Compound	Space group	Functional	Result
Th₂SbON	I4̄m2, no. 119	r²SCAN shifted to the HSE06 gap+SOC	calculated E_onset − Eg 0.13 eV; lowest photon energy with direct absorption coefficient α_dir ≥ 10 μm⁻¹ 1.25 eV; α at 589 nm (direct transitions only) 14 per μm; theoretical maximum power conversion efficiency of a 0.5 μm thick solar cell from direct absorption 22.6 %
LaRhIrAs₂	P4/nmm, no. 129	r²SCAN	ΔEf -1.00 eV/atom